Calculated properties

- orthorhombic CeTe3 in Cmcm, 2D form, layer count 1: PBE+D3(BJ) magnetic moment 0.2 μ_B/atom
- cubic TiCo in Pm-3m, (110) facet, 10.4 Å slab: r²SCAN (remark: doubtful) magnetic moment 0.2 μ_B/atom